{"compound": "Al3 Ti1", "space_group": "No. 139", "system": "Li dissolved, chemical potentials bounded by the elemental phases or spontaneous vacancy formation, competing compounds not considered", "method": "PBEsol on r²SCAN geometries", "remark": "the same calculation in r2SCAN missed its lab check; this route is in doubt", "equilibrium activation energy of diffusion by Al vacancies, from its most stable site (Ti-rich) [eV]": 2.82, "equilibrium activation energy of diffusion by Al vacancies, from its most stable site (Al-rich) [eV]": 4.59}
{"compound": "Al3Sc", "space_group": "Pm-3m", "system": "dissolved Cr, rich limits set by the pure elements or spontaneous vacancies, ignoring other compounds", "method": "RPBE on r²SCAN geometries", "remark": "the same calculation in r2SCAN missed its lab check", "equilibrium activation energy of diffusion by Al vacancies, from its most stable site (Al-rich) [eV]": 3.17, "equilibrium activation energy of diffusion by Al vacancies, from its most stable site (Sc-rich) [eV]": 1.95}
{"compound": "Al2 Cu1", "space_group": "No. 140", "system": "Au dissolved, chemical potentials bounded by the elemental phases or spontaneous vacancy formation, competing compounds not considered", "method": "RPBE on r²SCAN geometries", "remark": "the same calculation in r2SCAN missed its lab check; this route is in doubt", "equilibrium activation energy of diffusion by Al vacancies, from its most stable site (Cu-rich) [eV]": 1.34, "equilibrium activation energy of diffusion by Al vacancies, from its most stable site (Al-rich) [eV]": 2.22}
{"compound": "NiAl", "space_group": "Pm-3m", "system": "dissolved Cu, rich limits set by the pure elements or spontaneous vacancies, ignoring other compounds", "method": "optB86b-vdW on r²SCAN geometries", "remark": "the same calculation in r2SCAN missed its lab check", "equilibrium activation energy of diffusion by Al vacancies, from its most stable site (Ni-rich) [eV]": 2.97, "equilibrium activation energy of diffusion by Al vacancies, from its most stable site (Al-rich) [eV]": 5.16}
{"compound": "Al1 Ru1", "space_group": "No. 221", "system": "Sn dissolved, chemical potentials bounded by the elemental phases or spontaneous vacancy formation, competing compounds not considered", "method": "RPBE on r²SCAN geometries", "remark": "the same calculation in r2SCAN missed its lab check; this route is in doubt", "equilibrium activation energy of diffusion by Al vacancies, from its most stable site (Ru-rich) [eV]": 5.01, "equilibrium activation energy of diffusion by Al vacancies, from its most stable site (Al-rich) [eV]": 7.58}